Computed values

The reaction Ba(NMe2)* + F* → Ba vacancy + BaF(NMe2)(g) at a top Ba atom (originally bonded to 7 F) on BaF2(111) (1.48 nm² cell) was studied in r²SCAN+rVV10 (remark: not checked against measurements), where its desorption energy of the etch product equals 5.47 eV.
An O atom (neighbours Ga at 1.86 Å (which has 4 O), Zn at 2.00 Å (4 O), Zn at 2.01 Å (4 O), Zn at 2.15 Å (4 O)) in amorphous Ga-Zn oxide (Ga:Zn = 2:1) (defect-free, quenched sample 8, rearranged to a lower form, 1 eV broadening, energy scale calibrated to ZnO's measured peak) was studied in r²SCAN with a full core hole (remark: such values missed their lab check; a learned potential made the glass), where its onset of the O K-edge absorption (where the cross-section reaches 0.25 Mb) equals 532.82 eV, its centroid of the O K-edge absorption (over 528 to 548 eV) equals 538.46 eV, its peak energy of the O K-edge absorption (1st of 3 peaks) equals 534.4 eV, its peak energy of the O K-edge absorption (2nd of 3 peaks) equals 537.5 eV and its peak energy of the O K-edge absorption (3rd of 3 peaks) equals 544.4 eV.
Within harmonic transition-state theory on RPBE//rev-vdW-DF2, the surface reaction CHCN* → CH* + CN* on η2 CuAl(001) (Al/Cu termination, b < c < a setting) is found to have a log10 of the forward rate constant in s⁻¹ (200 °C) of -8.4, a log10 of the forward rate constant in s⁻¹ (300 °C) of -4.5, a log10 of the forward rate constant in s⁻¹ (400 °C) of -1.8 and a log10 of the backward rate constant in s⁻¹ (300 °C, per site at unit coverages) of 0.4.
an added La atom in a-Na2Si2O5 (charge state +1, E_F at midgap, averaged over the lowest-energy site of each cell) was studied in DD-PBE0 on r²SCAN geometries (remark: not checked against measurements; a learned potential made the glass), where its solution energy (against a free La atom) equals -6.86 eV.
Within ωB97M-V/SMD//B3LYP-D4, the aqueous cleavage of the Ga-O bond of GaCl2(H2O)-OGa(OH)2(H2O) (a cluster model of Ga2O3) by F⁻ (3 further explicit waters, etchant at 1 mol/L, a path on which the metal first binds the new group) (remark: this method missed its lab check; the change with temperature is unreliable; the metal has fewer neighbors than in many solids, so may react far more easily than its film; the metal may hold too few waters; ωB97M-V's barriers on metals are below measured ones; forms with a further bridge, which can be much lower, were left out) is found to have a Gibbs energy barrier at 80 °C (largest rise from the reactants or any minimum reached first) of 29.1 kJ/mol and a log10 of the Eyring rate per bond in s⁻¹ (80 °C, 1 mol/L of etchant) of 8.6.
Within r²SCAN+rVV10 with PBEsol's Born charges and ε∞, perovskite (CaTiO3)_8 containing 4 Ca-site Na and 4 Ti-site Ta (single stress-free SQS, space group P1, pseudocubic axes a ≤ b ≤ c, single-domain response at 0 K and constant strain) (remark: this method missed its lab check; the perovskite cell's tilts and polarity may come from its cation order; the cell is polar, so this may be a frozen ferroelectric's response; r2SCAN+rVV10 overestimates undoped CaTiO3's permittivity) is found to have a permittivity between fields of ±1 MV/cm (along a) of 108, a polarization induced by 1 MV/cm (along a, in the stiffer sense) of 9.38 μC/cm² and an energy density stored at 1 MV/cm (along a, in the stiffer sense) of 4.31 J/cm³.
an N vacancy near the SiO2/GaN interface, polar faces of GaN (0.7 Å into the GaN from interface 2, the N face, (000-1), of GaN against SiO2, total charge +1, reaction: among the atoms of the N vacancy + H2, a step that breaks Ga-H and Si-H and forms Ga-H and Si-H) was studied in DFT-r2SCAN (remark: one path at one site in one model; the products have a lower arrangement; not checked against measurements), where its reaction energy (final less initial state) equals 0.46 eV.
A Ga atom (bonded to 4 O; 3.70 Å from the defect) at an O vacancy holding two H (charge 0; as two H on metals; the missing O was bonded to 1 In and 2 Ga; nearest metals Ga at 1.8 Å, In at 2.2 Å, Ga at 2.4 Å, Ga at 3.4 Å and Ga at 3.8 Å) in a-In–Ga–Zn–O with cation ratio In:Ga:Zn = 2:3:1 was studied in LAK on r²SCAN geometries (remark: such values missed their lab check; a learned potential made the glass), where its quadrupole coupling C_Q of ⁷¹Ga equals 16.0 MHz.
An ordered monolayer of the amine C10H6F17N (R-NH2 → RNH2*, R = 1H,1H,2H,2H-perfluorodecyl) on pristine (010) surface of β-Ga2O3 (packing density 1.46 molecules/nm², 1 per supercell) was studied in BEEF-vdW on rev-vdW-DF2 geometries (remark: not checked against measurements; the uncoated surface has a lower, rebuilt form), where its reaction energy per molecule (from the uncoated surface and the gas, negative if favourable) equals -2.48 eV.
Zn on Os's site in OsAl (space group Pm-3m) (rich limits set by the pure elements or spontaneous vacancies, ignoring other compounds) was studied in DFT-r2SCAN (remark: not checked against measurements), where its solution energy (Os-rich, Zn from bulk Zn) equals 0.31 eV and its solution energy (Al-rich, Zn from bulk Zn) equals -0.58 eV.
An In atom (with a share of the trapped electrons; neighbours O at 2.25, 2.26, 2.29 and 2.61 Å; nearest metal Ga at 2.73 Å; 2.8 Å from the defect) at interstitial H (charge -1; as a hydroxyl; nearest metals Ga at 2.5 Å, Ga at 2.5 Å, Ga at 2.8 Å, In at 2.8 Å and In at 3.0 Å) in a-In–Ga–Zn–O with cation ratio In:Ga:Zn = 1:2:1 was studied in HSE06 on r²SCAN geometries (remark: such values missed their lab check, which had only other elements; a learned potential made the glass; it may ionize in a larger cell; metals trap two of the electrons, and in HSE06 such forms are almost never as stable as charge +1; includes a lasting rearrangement of the glass), where its quadrupole coupling C_Q of ¹¹⁵In equals -336 MHz and its field-gradient asymmetry η equals 0.75.
the gas-phase silylation reaction CrO2Cl2 + SiHCl3 → CrO2(SiCl3)Cl + HCl was studied in PW6B95-D3(BJ)//ωB97X-D3(BJ) (remark: not checked against measurements; a species has a lower, rearranged form), where its reaction enthalpy at 298 K equals 44.4 kJ/mol.
the intermediate in the aqueous cleavage of the Ge-O bond of Ge(GeH3)(OH)2-OGeH3 (a cluster model of germanium's native oxide) by H3PO4 (3 further explicit waters, etchant at 1 mol/L, associative path; at this point: adduct) was studied in B3LYP-D4/C-PCM, where its Ge-O distance (bond to the leaving group) equals 2.098 Å.
Within DFT-r2SCAN, C in place of Si at the coincidence phase boundary where Si-terminated NiSi2(111) meets Si-terminated 3C-SiC(111) (solute occupying the most compressed Si site, one per 1.13 nm², surface cells matched 9:13, rotated by 13.9°, SiC strained 2.9% and 2.9%) (remark: not checked against measurements; an idealized interface, with no sites tried inside the SiC; the solute relaxes over 1 Å off that site) is found to have a segregation energy from its most stable form, off the lattice sites beside an empty Si site, in bulk NiSi2 (negative if bound) of 0.16 eV.
Bismuth at the indium position in zinc-blende indium phosphide (space group F-43m, No. 216) (total magnetization (μB): 0 for q = +2, 1 for q = +1) was studied in DD-r²SCAN, where its mass-weighted displacement ΔQ between the charge states (+2/+1) equals 1.58 amu^½ Å and its largest displacement of an atom between the charge states (+2/+1) equals 0.08 Å.
Within rev-vdW-DF2, the elementary step *CH3CCHCCH → *CH2CCHCCH + *H over Sc/Si-terminated ScSi(010) (lattice parameters ordered c < a < b) is found to have a C-H distance in the transition state (breaking bond) of 1.75 Å, a magnitude of the transition state's imaginary frequency (rigid slab) of 872 cm-1, a net Bader charge on the adsorbate in the transition state of -3.06 e and a zero-point correction to the forward barrier of -0.16 eV.
An O atom (neighbours Ga at 1.81 Å (which has 4 O), Ga at 1.93 Å (5 O), Zn at 1.97 Å (4 O); 2.85 Å from the defect) at an O vacancy (charge +2; the missing O was bonded to 2 Ga and 1 Zn; nearest metals Ga at 1.6 Å, Ga at 2.4 Å, Zn at 2.8 Å, Ga at 3.4 Å and Ga at 3.6 Å) in amorphous GaZnO_x (Ga/Zn = 5/1) (broadening = 1 eV, energy calibrated to expt. ZnO peak) was studied in r²SCAN with half a core hole (remark: such values missed their lab check; a learned potential made the glass), where its onset of the O K-edge absorption (where the cross-section reaches 0.25 Mb) equals 532.64 eV, its centroid of the O K-edge absorption (over 528 to 548 eV) equals 538.85 eV, its peak energy of the O K-edge absorption (1st of 3 peaks) equals 535.1 eV, its peak energy of the O K-edge absorption (2nd of 3 peaks) equals 539.3 eV and its peak energy of the O K-edge absorption (3rd of 3 peaks) equals 540.9 eV.
a short-circuited VN(001)/BaTiO3(001)/VN(001) heterostructure with BaTiO3 in the tetragonal P4mm phase (16 cation planes thick, ending in TiO2 below and BaO above, rock-salt VN strained to fit the film, abrupt single-domain model, polarized toward the top interface, planes counted from the interface that the polarization points away from) was studied in r²SCAN+rVV10 (remark: not checked against measurements), where its density of states at the Fermi level in cation plane 1 equals 0.62 per eV per cation, its density of states at the Fermi level in cation plane 2 equals 0.011 per eV per cation, its density of states at the Fermi level in cation plane 3 equals 0.18 per eV per cation, its density of states at the Fermi level in cation plane 4 equals 0.0019 per eV per cation, its density of states at the Fermi level in cation plane 5 equals 0.10 per eV per cation and its density of states at the Fermi level in cation plane 6 equals 0.0011 per eV per cation.
the reactant complex of the gas-phase protolysis Ti(N(CH3)2)3Cp + CH3OH → Ti(N(CH3)2)3(CH3O) + CpH (total electron spin 0) was studied in PBE0-D3(BJ)//ωB97X-D3(BJ) (remark: not checked against measurements), where its enthalpy at 298 K relative to the separated reactants equals -28.5 kJ/mol.
Within DD-PBE0 on HSE06 geometries, Sr on Hf's site next to W on Hf's site in HfZrO4 (space group Pc) (polar orthorhombic phase, Hf and Zr in alternate (001) planes, charge -2, spin 1, about C1 symmetry, nucleus: O with 1 W at 2.07 Å, 1 Hf at 2.13 Å and 1 Zr at 2.15 Å, 2.07 Å from the atom with the most spin) is found to have an isotropic ¹⁷O hyperfine coupling a of 1.91 MHz, an axial ¹⁷O hyperfine coupling b (A∥ = a + 2b) of 1.95 MHz and a net spin on the atom (in its Voronoi cell) of 0.064 electrons.
Within LAK ΔSCF on r²SCAN geometries, an O atom (bonded to 1 Ti at 1.98 Å and 2 Hf at 2.02 to 2.06 Å; 4.1 Å from the defect's centre; 2.0 Å into the amorphous HfO2 from the electrode's outer plane) at O on C's site (2.0 Å into the electrode from the electrode's outer plane) in a stack of non-crystalline HfO2 confined between the (001) faces of two Ti3AlC electrodes (remark: atoms' shifts narrowly missed their lab check; one small model of the interface; the stack's own moments are left out; the shift's zero is unsure by a few tenths of an eV) is found to have a core-level O 1s binding-energy shift (relative to the mean line 3 to 5.5 Å from the metal in the amorphous HfO2 without the defect) of -0.53 eV.
Platinum at a substitutional site in cubic carbon (C) (space group Fd-3m, No. 227) (total magnetization (μB): 1 for q = +1, 0 for q = 0) was studied in DFT-HSE06 (remark: the spin is unsure; such values missed their lab check), where its emission width at 0 K (hole capture at charge 0) equals 0.22 eV.
An ordered monolayer of the thiol C12H23F3S (R-SH → RS* + ½ H2, R = 12,12,12-trifluorododecyl) on bare (100)-oriented TiN surface (packing density 3.74 molecules/nm², 1 per supercell) was studied in r²SCAN+rVV10 on rev-vdW-DF2 geometries (remark: this kind of calculation missed its lab check; such changes were mostly too negative), where its change in work function on coating equals 2.43 eV.
The band of the skeletal bend at N bonded to two C and Hf (mixed with the skeletal bend at Hf bonded to three N and two O; the 2nd highest in wavenumber of 3 such; 2 modes per cell) at the reacting site after the step O-H* + Hf(NEt2)4 → O-Hf(NEt2)3* + HNEt2 on OH-terminated α-cristobalite SiO2(101) with 4.9 single Si-OH groups per nm² (slab model with a cell area of 1.6 nm²) was studied in r²SCAN+rVV10 (remark: not checked against measurements; the product may have lower forms; less sure, as it couples to atoms that were held), where its infrared intensity (per cell, field normal to the surface) equals 18 km/mol.
The band of the Ru-C stretch of C bonded to O, Ru and two W (mixed with the symmetric W-C stretch of C bonded to O, Ru and two W; the higher in wavenumber of 2 such; one mode per cell) at the reacting site after the step Ru(dmbd)(CO)3 → Ru(dmbd)(CO)2* + CO* (dmbd = 2,3-dimethylbutadiene) on bare tungsten (110) substrate (slab model with a cell area of 1.1 nm²) was studied in rev-vdW-DF2 (remark: such values missed their lab check in r2SCAN+rVV10; the product may have lower forms), where its harmonic wavenumber equals 546 cm-1.
Within DFT-HSE06, a complex of tungsten at the hafnium position and hydrogen at an interstitial site in baddeleyite-type hafnium oxide (total magnetic moment 1 μB for q = +2 and 2 μB for q = +1, metastable configuration at q = +1) (remark: the pair isn't bound at some charges; such barriers missed their lab check, and real ones can be far lower) is found to have a classical capture barrier from the configuration-coordinate curves (electron capture at charge +2) of 0.55 eV and a Marcus capture barrier (electron capture at charge +2) of 0.54 eV.
Platinum at the titanium position in rutile (titanium dioxide) (total magnetization (μB): 0 for q = 0, 1 for q = -1) was studied in DD-r²SCAN (remark: depends on the cell's size; from an extrapolated curve; such values missed their lab check), where its relaxation energy (charge -1, from the geometry of charge 0) equals 0.55 eV and its Huang Rhys factor (charge -1, from the geometry of charge 0) equals 13.
an O vacancy holding one H in amorphous Sn-Zn oxide (Sn:Zn = 1:2) (charge state +1, H bonded to Sn (1.76 Å) and Zn (2.10 Å), closest O 2.56 Å away from H) was studied in DFT-r2SCAN (remark: a learned potential made the glass; this method's wavenumbers just missed their lab check), where its highest harmonic wavenumber of H equals 1710 cm-1 and its Bader charge of H equals -0.42 e.
The solute Bi on the (111) surface of Cu (space group Fm-3m) (unreconstructed, with the B step (close-packed, with a triangular microfacet), on the vicinal (332) surface with terraces 11.7 Å wide, one Bi per 7.6 Å of step, relative to Bi in place of a top-layer Cu atom in the terrace's middle) was studied in RPBE on rescaled PBEsol geometries (remark: not checked against measurements; sensitive to the k-mesh), where its site energy (in place of a step-edge Cu atom) equals -0.41 eV, its site energy (in place of a top-layer Cu atom at the step's foot) equals 1.29 eV, its site energy (attached to the step as an adatom, with the extra Cu atom at the bulk's energy) equals -0.23 eV and its site energy (as an adatom on the terrace, with the extra Cu atom at the bulk's energy) equals 0.27 eV.
Within r²SCAN+rVV10//rev-vdW-DF2, the reaction Si2Cl6* → SiCl2SiCl3* + Cl* on Co/Si-terminated CoSi(100) precovered with 1.9 (Cp) per nm² (1.56 nm² cell) (remark: the same calculation in rev-vdW-DF2 missed its lab check on clean surfaces' barriers; the slab's lower magnetic state isn't used) is found to have an activation barrier from the adsorbed reactant of 0.16 eV and an energy of the transition state relative to the gas-phase reactant of -1.82 eV.
Within RPBE//rev-vdW-DF2, MoO2F2* → MoOF2* + O* on Mo(110) with 10.7 × 10¹⁴ O atoms/cm² present beforehand (periodic surface cell of 1.12 square nanometres) (remark: the layer rearranges into a higher form than its reference, and a lower one may exist; the layer has a lower arrangement that the search missed; the barrier may be far too high, as the path may not begin at the reactant's lowest pose) is found to have an activation barrier from the adsorbed reactant of 1.16 eV.
A Zn atom (bonded to 4 O; 2.41 Å from the defect) at an O vacancy with one H 3.7 Å away (charge -1; as H on metal; the missing O was bonded to 4 Zn; the metals nearest to the vacant site are Zn at 1.3 Å, Zn at 1.7 Å, Zn at 1.7 Å, Zn at 2.8 Å and In at 3.3 Å) in amorphous InZnO_x (In/Zn = 1/3) was studied in DFT-r2SCAN (remark: not checked against measurements; a learned potential made the glass; it may ionize in a larger cell; metals trap two of the electrons, and in HSE06 such forms are almost never as stable as charge +1; includes a lasting rearrangement of the glass; without the cell's charged background, about 0.2 eV higher per unit of positive charge; with the core hole its sign may differ), where its initial-state Zn 1s binding-energy shift (relative to its element's mean in the defect-free film) equals 0.02 eV and its initial-state Zn 1s binding-energy shift (relative to the same atom without the defect) equals 0.13 eV.